1. a-InGaZnO4 at a low density of 4.75 g/cm³, O atom (bonded to 1 In and 2 Ga at 1.82 to 2.10 Å) (the lower in coupling of 2 such), non-defective cell, melt-quench realization 4: LAK on r2SCAN geometries (remark: such values missed their lab check; a learned potential made the glass) C_Q(¹⁷O) 3.59 MHz